Computed values

Crystal & Symmetry & Theory & Volume [Å³ per atom] \\
\hline
Au2 Se4 Sn1 Sr1 & I222 & PBEsol & 27.0 \\
C2 Hf3 & R$\bar{3}$m & PBEsol & 14.6 \\
Ga2 Ti2 W1 & P4/mbm & r2SCAN & 15.6 \\
Ag1 Ba1 Na1 Se4 Sn1 & I$\bar{4}$ & HSE06 & 29.4 \\
Au1 S4 Sc1 Sn1 & Imma & PBEsol & 21.4 \\
Al1 Ta10 Zn1 & C2/m & r2SCAN & 17.5 \\
Hf1 Ni3 Pt3 Ti1 & Fmmm & PBEsol & 13.6 \\
perovskite caesium calcium hydride & - & PBEsol & 18.7 \\